[rev-vdW-DF2] WSSe/WSSe bilayer (AbA BcB, bottom layer S-W-Se, top layer Se-W-S, both read upward), at +2% biaxial strain, sites lettered from the bottom, anions in capitals (remark: not checked against measurements): electrostatic potential step Δφ across the slab (vacuum above minus below) = -47.4 mV, rigid-layer shear (C) mode frequency = 15.7 cm-1, rigid-layer breathing mode frequency = 27.0 cm-1, VB splitting at K (top two bands) = 59 meV, atom-averaged electrostatic potential of the upper layer minus that of the lower layer = -46.0 mV
[HSE06 hybrid DFT] polar orthorhombic HfO2 (#29), nitrogen–magnesium defect pair (N(O)–Mg(Hf)), charge +2, spin 1/2, on the O site with 3 Hf at a mean 2.10 Å, about C1 symmetry, nucleus: O with 1 N at 1.34 Å, 1 Mg at 2.09 Å and 2 Hf at 2.39 to 2.83 Å, 1.34 Å from the atom with the most spin (remark: the electron may be partly the host's own): net p-electron spin within the atom's projector augmented-wave sphere = 0.156 electrons
[rev-vdW-DF2] SiH3OC(CH3)(CHC(CH3)(O)) adsorbed on Ni/Si-terminated NiSi(010) (axes b < a < c) (remark: this method missed its lab check on binding energies; a lower, chelated state may have been missed): Gibbs adsorption energy within the harmonic approximation at 200 °C and 10 Pa = -1.47 eV, Gibbs adsorption energy within the harmonic approximation at 300 °C and 10 Pa = -1.11 eV, Gibbs adsorption energy within the harmonic approximation at 400 °C and 10 Pa = -0.76 eV
[PBEsol on HSE06 geometries] wurtzite AlN (#186), ruthenium at the aluminum position (Ru(Al)), charge 0, spin 1/2, about C1 symmetry, nucleus: Al with 4 N at 1.88 to 1.91 Å, 3.21 Å from the atom with the most spin: quadrupole coupling constant C_Q(²⁷Al) = 3.02 MHz, spin density integrated over the atom's Voronoi cell = 0.004 electrons
[HSE06 on r2SCAN geometries] In-Ga-Zn oxide (amorphous, 3:1:1 metal atomic ratio), In atom (with a share of the trapped electrons; neighbours O at 2.14, 2.16, 2.24 and 2.30 Å; nearest metal In at 2.91 Å; 1.85 Å from the defect) at an O vacancy with one H 3.4 Å away (charge -1; as H on metal; the missing O was bonded to 2 In, 1 Ga and 1 Zn; the metals nearest to the vacant site are In at 1.9 Å, In at 1.9 Å, In at 2.5 Å, Zn at 2.5 Å and Ga at 3.3 Å) (remark: such values missed their lab check, which had only other elements; a learned potential made the glass; metals trap two of the electrons, and in HSE06 such forms are almost never as stable as charge +1; the sign means little, as η is near 1): ¹¹⁵In quadrupole coupling C_Q (eQV_zz/h) = 208 MHz, EFG tensor asymmetry = 0.91
[LAK on r2SCAN geometries] In-Ga-Zn oxide (amorphous, 3:2:1 metal atomic ratio), O atom (bonded to 1 In, 1 Ga and 1 Zn; 2.79 Å from the defect) at an O vacancy (charge 0; the missing O was bonded to 1 Ga and 3 Zn; nearest metals Zn at 1.6 Å, Ga at 1.7 Å, Zn at 2.3 Å, Zn at 2.5 Å and In at 3.2 Å) (remark: such values missed their lab check; a learned potential made the glass): C_Q(¹⁷O) = 3.60 MHz
[optB88-vdW//rev-vdW-DF2] Si2H6* → SiH3SiH2* + H* on Rh(211) with 1.7 hfac ligands per nm² preadsorbed, 1.78 nm² cell, hfac: hexafluoroacetylacetonate (remark: the same calculation in rev-vdW-DF2 missed its lab check on clean surfaces' barriers; the layer has a lower arrangement that the search missed; the search may have missed a lower arrangement of the layer; the saddle is mainly another motion than the bond's breaking): energy of the activated complex relative to the reactant in the gas phase = -0.30 eV
[LC-ωPBE-D3(BJ)/SMD//B3LYP-D4 with no outer waters and a literature proton hydration energy] the aqueous equilibrium [TaO(H3SiO4)(OH)3(H2O)]⁻ ⇌ [TaO(H2SiO4)(OH)3(H2O)]²⁻ + H⁺, ligand, in any protonation state: silicate (remark: the same calculation in ωB97M-V/SMD missed its lab check; the method's mean absolute error on like measurements is 4.1 log units): pK_a at 25 °C = 15.0
[DFT (PBEsol)] ZrO2:(La,Nb) in the polar Pca2₁ phase, on 6.25% and 6.25% of cation sites respectively, (001) film at -2% biaxial strain, one quasi-random Zr28La2Nb2O64 cell, uniform polarization reversal with oxygen crossing the cation planes, through Pbcm (remark: the same calculation in r2SCAN+rVV10 missed its lab check; real films switch at far lower fields): intrinsic coercive field for forward switching, from the steepest slope of the energy path = 13.7 MV/cm, E_c,int from the path's maximum slope, backward direction = 12.5 MV/cm
[HSE06 hybrid DFT] anatase O2Ti (#141), manganese at the titanium position (Mn(Ti)), charge +1, spin 2, about Cs symmetry, nucleus: O with 1 Mn at 1.94 Å and 2 Ti at 2.10 to 2.32 Å, 1.94 Å from the atom with the most spin (remark: a lower, rearranged state exists; a state with opposed spins is lower; the ground state is unsure): ¹⁷O A-tensor eigenvalue of smallest magnitude = 16.4 MHz, ¹⁷O HFC principal value A_ii (second largest in magnitude) = 19.7 MHz, ¹⁷O A-tensor eigenvalue of largest magnitude = -77.8 MHz, A_iso^core(¹⁷O) = 27.7 MHz
[PBEsol ΔSCF on HSE06 geometries] HfO2/SiO2/Si(001), Si atom (bonded to 1 O at 1.65 Å and 3 Si at 2.37 to 2.49 Å; 1.3 Å from the defect's centre; 0.4 Å into the Si from the Si/SiO2 interface at the channel's upper face) at an O vacancy (charge 0; 0.1 Å into the amorphous SiO2 from the Si/SiO2 interface at the channel's upper face) in a stack (remark: atoms' shifts narrowly missed their lab check; one small model of the interface; the frozen core made Si's shifts 12% too large in test molecules): Si 2p XPS chemical shift from the mean binding energy inside the defect-free silicon = 1.07 eV, initial-state term of the Si 2p XPS chemical shift, measured from the mean peak position within the Si layer of the defect-free model = 0.79 eV, Si 2p BE shift due to core-hole screening, relative to the mean line inside the Si in the absence of the defect = 0.28 eV
[HSE06 hybrid DFT] wurtzite GaN (#186), oxygen–manganese defect pair (O(N)–Mn(Ga)), in its lowest form at each charge (remark: not checked against measurements): (+1/0) CTL above the VBM = 1.09 eV, rate of change with pressure of E_T − E_V for the (+1/0) level = 13 meV/GPa, pressure coefficient of the energy separation from the (+1/0) level up to the CBM = 25 meV/GPa